Calculations on the elementary step RhCl(PF3)2* → Rh(PF3)2* + Cl* on Si-covered Rh(211) with 4.5 preadsorbed Si atoms per nm² (in-plane cell area 1.78 nm²) with r2SCAN+rVV10//rev-vdW-DF2 (remark: the same calculation in rev-vdW-DF2 missed its lab check on clean surfaces' barriers; a bond is so stretched that an adsorbate may be little more than its pieces; it may split as it lands; the barrier may be far too high, as the path may not begin at the reactant's lowest pose; the barrier may be far too high, as the top wasn't joined to the reactant; no saddle, as the path falls straight to the products; the slab's lower magnetic state isn't used) yield a maximum energy along the proposed reaction path, relative to the adsorbed reactant of 0.27 eV.
Calculations on the reaction SiH2* → SiH* + H* on Ir(100) with RPBE//rev-vdW-DF2 (remark: no saddle was found on the path) yield a maximum energy along the proposed reaction path, relative to the adsorbed reactant of 0.00 eV.
Calculations on the reaction MoH2Cp2* → MoHCp2* + H* on Mo(321) precovered with 10.8 O per nm² (in-plane cell area 1.67 nm²) with optB88-vdW//rev-vdW-DF2 (remark: the same calculation in rev-vdW-DF2 missed its lab check on clean surfaces' barriers; an adsorbate's ring lies on the surface, and has nearly left its metal; an adsorbed state may be short-lived; it may split as it lands; no saddle, as the path falls straight to the products) yield a maximum energy along the proposed reaction path, relative to the adsorbed reactant of 0.02 eV.
With optB88-vdW//rev-vdW-DF2, we obtain for breakdown of Al(C2H5)3I already adsorbed on Al/Sc-terminated Al3Sc(111) into Al(C2H5)2I* and C2H5* (remark: the same calculation in rev-vdW-DF2 missed its lab check; the barrier may be far too high, as the top wasn't joined to the reactant; no saddle, as the path falls straight to the products) a maximum energy along the proposed reaction path, relative to the adsorbed reactant of 0.55 eV.
With r2SCAN+rVV10//rev-vdW-DF2, we obtain for Al(C2H5)2F* → Al(C2H5)F* + C2H5* on Al-terminated NiAl(100) (remark: the same calculation in rev-vdW-DF2 missed its lab check; no saddle, as the path falls straight to the products) a maximum energy along the proposed reaction path, relative to the adsorbed reactant of 0.03 eV and a maximum energy along the proposed reaction path, relative to the gas-phase reactant of -2.40 eV.
Calculations on *Co(CH2CHCH) → *Co + *CH2CHCH on CoSi2(110), Co/Si-terminated with rev-vdW-DF2 (remark: this method missed its lab check; the barrier may be far too high, as the top wasn't joined to the reactant; no saddle, as the path falls straight to the products) yield a maximum energy along the proposed reaction path, relative to the adsorbed reactant of 0.44 eV.
Calculations on the reaction Si2Cl6* → 2 SiCl3* on Co/Si-terminated CoSi(100) precovered with 1.9 (EtCp) per nm² (in-plane cell area 1.56 nm²) with RPBE//rev-vdW-DF2 (remark: the barrier may be far too high, as the top wasn't joined to the reactant; no saddle, as the path falls straight to the products; the reactant is unbound in this method, so this means little) yield a maximum energy along the proposed reaction path, relative to the adsorbed reactant of 1.57 eV.
Calculations on the reaction Mo((CH3)3CN)2(N(CH3)2)2* → Mo((CH3)3CN)2(N(CH3)2)* + N(CH3)2* on Si-terminated Mo5Si3(110) with r2SCAN+rVV10//rev-vdW-DF2 (remark: the same calculation in rev-vdW-DF2 missed its lab check; the barrier may be far too high, as the top wasn't joined to the reactant; no saddle, as the path falls straight to the products) yield a maximum energy along the proposed reaction path, relative to the adsorbed reactant of 0.37 eV and a maximum energy along the proposed reaction path, relative to the gas-phase reactant of -2.24 eV.
With r2SCAN+rVV10//rev-vdW-DF2, we obtain for the reaction Ni(PF3)2* → Ni(PF3)* + PF3* on Ni-terminated δ-Ni2Si(100) (axes b < a < c) (remark: the same calculation in rev-vdW-DF2 missed its lab check; no saddle, as the path falls straight to the products; the top lies below the separated reactants or products) a maximum energy along the proposed reaction path, relative to the adsorbed reactant of -0.10 eV.
Calculations on breakdown of Al(C2H5)3 already adsorbed on Al/Co-terminated CoAl(110) into Al(C2H5)2* and C2H5* with optB88-vdW//rev-vdW-DF2 (remark: the same calculation in rev-vdW-DF2 missed its lab check; no saddle, as the path falls straight to the products) yield a maximum energy along the proposed reaction path, relative to the adsorbed reactant of 0.05 eV.
Calculations on W(CH3)6(ads) → W(CH3)5(ads) + CH3(ads) on Si-terminated WSi2(112) (tetragonal phase) precovered with 6.4×10¹⁴ Cl atoms/cm² (in-plane cell area 1.24 nm²) with optB88-vdW//rev-vdW-DF2 (remark: the same calculation in rev-vdW-DF2 missed its lab check on clean surfaces' barriers; the surface itself rearranges; an adsorbed state may be short-lived; only a state on top of the layer, and a chemisorbed one may have been missed; the layer has a lower arrangement that the search missed; the layer rearranges into a higher form than its reference, and a lower one may exist; may include a further rebuilding of the surface; no saddle, as the path falls straight to the products; further bonds break past the saddle) yield a maximum energy along the proposed reaction path, relative to the adsorbed reactant of 0.02 eV.
Calculations on the reaction Hf(CH3)2(NH3)Cp2* → Hf(CH3)2Cp2* + NH3* on Hf/N-terminated HfN(100) with r2SCAN+rVV10//rev-vdW-DF2 (remark: the same calculation in rev-vdW-DF2 missed its lab check; an adsorbate's ring lies on the surface, and has nearly left its metal; no saddle was found on the path; the top lies below the separated reactants or products) yield a maximum energy along the proposed reaction path, relative to the adsorbed reactant of 0.70 eV.